- Au<sub>3</sub>CuIn(001) slab (No. 14), 12.5 Å film: HSE06 (remark: doubtful: it includes the strain energy of another functional's geometry) surface energy 0.9 J/m²
- SrNi4O8 (R-3m), Pd substituting for Ni (site 1 of 2), 1 in 8: N12-SX calculated largest spacing between adjacent energy levels near the Fermi level 1.729 eV, calculated E<sub>gap</sub> (HOMO-LUMO) 1.729 eV, net spin magnetisation per cell 4 μ_B, largest local magnetic moment (spin contribution) 0.802 μ_B
- Ba<sub>3</sub>Ag<sub>5</sub> (No. 63): PBEsol volume per atom 29 Å³ per atom
- RbMgSb (No. 129): PET-OMAD-S (machine-learned potential) lowest zone-center optical phonon frequency (negative if imaginary) 62.69 cm⁻¹
- PtPd<sub>5</sub>(010) slab (No. 12), 16.5 Å film: PBEsol workfunction 5.0 eV
- Hf<sub>2</sub>Ge(101) slab (No. 140), 6.1 Å film: r2SCAN workfunction 3.4 eV
- La3NiSi3 (Imm2), (010) surface, 8.7 Å film: SevenNet-l3i5 (machine-learned potential) surface energy 1.0 J/m²
- WMo<sub>7</sub> (No. 123), neutral Mo on the W site (MoW), 32-atom cell: r²SCAN+SOC DOS within ~0.4 eV of E<sub>F</sub> 0.604 states/eV per atom
- La2YPt4Ga3 (C222), neutral Ga-on-Pt antisite (site 3 of 3), 30-atom cell, from the pure elements: HSE06 (remark: doubtful: it includes the strain energy of another functional's geometry) formation energy 1.6 eV
- Ti3Fe4Ga (P4/mmm), (110) surface, 6.2 Å film: SOGGA (remark: doubtful) total magnetic moment per atom 0.4 Bohr magnetons per atom
- Y<sub>5</sub>Ag (No. 123), Sc on the Y site (ScY) (site 1 of 3), 1 in 20: MS-PBEl (remark: doubtful: it includes the strain energy of another functional's geometry) energy of substitution 0.1 eV
- Cs<sub>2</sub>TaBrCl<sub>3</sub>I<sub>2</sub> (No. 42): r2SCAN ΔE<sub>f</sub> -1.7 eV per atom
- SrCaSn(110) slab (No. 216), 13.6 Å film: HSEsol VBM depth below vacuum 3.5 eV
- As<sub>4</sub>S<sub>3</sub>Te<sub>3</sub> (No. 8): rev-vdW-DF2 volume per atom 25 Å³ per atom
- potassium hexachloroniobate(IV) (No. 164): PBEsol volume per atom 26 Å³ per atom
- V<sub>2</sub>MoGe<sub>6</sub> (No. 21), neutral vanadium on the Ge site (next to 5 Ge, 3 Mo and 2 V), 36-atom cell, from the pure elements: PBEsol formation energy 0.7 eV
- HfSn<sub>3</sub>O<sub>8</sub> (No. 8), Nb on the Sn site (NbSn) (site 1 of 3), 1 in 9: PBEsol energy of substitution -2.1 eV
- Pb<sub>3</sub>S<sub>2</sub>Te (No. 15): r2SCAN ΔE<sub>f</sub> -0.6 eV per atom
- Zr<sub>3</sub>Pd<sub>2</sub>Zn<sub>7</sub> (No. 12), W on the Zr site (WZr) (15-fold site), 1 in 9: vdW-DF2 DOS within ~0.4 eV of E<sub>F</sub> 0.752 states/eV per atom
- barium zincate(100) slab (No. 33), 12.6 Å film: GAM VBM depth below vacuum 2.9 eV
- PbCdSnTe<sub>3</sub>(100) slab (No. 44), 4.4 Å film: HSEsol+SOC (remark: doubtful: the k-points may have missed a band edge, or a crossing of bands) VBM depth below vacuum 4.9 eV
- La<sub>2</sub>Pd<sub>4</sub>AuAl<sub>3</sub> (No. 115), neutral Al on the La site (AlLa), 40-atom cell: r2SCAN average displacement of first-nearest-neighbor atoms away from the defect site -0.070 Å, greatest distance moved by any host atom 0.318 Å
- Zr<sub>2</sub>CrTiMn<sub>2</sub> (No. 63): PBEsol v<sub>t</sub> (polycrystal) 2.219 km/s, Debye temperature derived from elastic moduli 303.6 K
- HfPd<sub>5</sub>Cu<sub>2</sub> (No. 139): PBEsol incompressibility 193 GPa